| formula | system | theory | remark | avg. effective CN of Ga | mean distance from Ga to its bonded neighbours [Å] | average net Bader charge per Ga atom [e] | d_min(Ga–Ga) [Å] | shortest Ga–vacancy distance d(Ga–V_O) [Å] | mean change in the vectors of bonds distant from the dopant sites [Å] |
|---|---|---|---|---|---|---|---|---|---|
| a free-standing (101) film of 6 cation layers cut from anatase (I41/amd) TiO2 | 2×1 cell, bare, doped with 2 Ga for Ti and 1 O vacancy per 39 Å² cell, dopants in the outermost cation layer | r2SCAN+rVV10 | not checked against measurements | 4.45 | 1.891 | 1.93 | 2.77 | 2.16 | 0.01 |